Calculated properties

the TS for inward diffusion of H into the stepped Rh(211) surface (1.4 H atoms/nm², between its most stable site on the surface and that up to 2.15 Å deep) was studied in rev-vdW-DF2, where its H vib. freq. (fixed host, lower of 2 modes ⊥ to path) equals 1488 cm⁻¹ and its higher frequency of the two H modes orthogonal to the reaction coordinate in a rigid host equals 1521 cm⁻¹.

Within r²SCAN, an added hydrogen atom in amorphous Ru70Ta30 (in one cell, at the most stable site, with nearby atoms Ru 1.79, Ru 1.88, Ta 2.11, Ta 2.24 Å away) (remark: a learned potential made the glass) is found to have a frequency of the lowest of three localized H vibrations with the host held fixed of 814 cm⁻¹, a rigid-host ν_vib(H) for the middle of the three modes of 968 cm⁻¹ and an ω_max of the three H vibrational modes in the frozen-host approximation of 1128 cm⁻¹.